Calculated properties

| compound | space group | case | theory | remark | calculated bandgap [eV] |
|---|---|---|---|---|---|
| Ag1 I6 In1 Na1 Y1 | R3 | -1% biaxial strain parallel to (0001) | MN15 | - | 4.73 |
| Cu1 W1 | P1̄ | - | HSE12s | - | 0.00 |
| Al1 N4 Sc2 Y1 | R3̄m | - | AM05 | doubtful: the gap is so narrow that the bands may be crossed or inverted | 0.07 |
| Cu2 Ti1 | P4/nmm | - | HSE06 | - | 0.00 |
| I1 La1 Te1 | P4/nmm | - | QSGW | - | 1.61 |
| Al1 Mn1 Mo1 W1 | F4̄3m | - | r2SCAN | - | 0.00 |
| Ba1 F6 Fr2 Sr1 | Fm3̄m | - | AM05 | - | 5.60 |
| Ni1 Pd7 | Fm3̄m | - | r²SCAN+rVV10 | - | 0.00 |
| Cd1 Hg2 S4 Zn1 | Cm | -0.5% [100] uniaxial strain | GW (G0W0@HSE06) | - | 1.51 |
| ordered ZnSe₀.₁₂₅Te₀.₈₇₅ | P3m1 | -1% biaxial strain parallel to (101̄0) | DD-r²SCANH | - | 1.89 |
| Ga1 Na1 S1 Te1 | Cc | - | RS-DDH | - | 3.25 |
| ordered K₂S₀.₅Se₀.₅ | C2/m | at the lattice parameters of Tl₄SSe | r²SCAN+rVV10 | - | 1.31 |